orthorhombic TiSi (space group Cmmm, no. 65) (+2% equibiaxial strain in (100)) was studied in PBEsol (remark: doubtful), where its elastic strain energy equals 6.868 meV atom⁻¹.

Mg2Zn3O5 (space group Imm2) (+1.5% biaxial strain in the (010) plane) was studied in SevenNet-0 (machine-learned potential), where its elastic strain energy equals 3.679 meV atom⁻¹ and its mean in-plane stress σ∥ (positive = tensile) equals 3.175 GPa.

Within PBEsol, tetragonal Ba2InNbO6 (space group P4/mmm, no. 123) (+1% equibiaxial strain in (001)) is found to have an elastic strain energy of 2.802 meV atom⁻¹ and a mean in-plane stress σ∥ (positive = tensile) of 3.139 GPa.

WMo2 (space group C2/m) (+1% biaxial strain in the (001) plane) was studied in EAM (force field), where its elastic strain energy equals 4.744 meV atom⁻¹ and its mean in-plane stress σ∥ (positive = tensile) equals 4.730 GPa.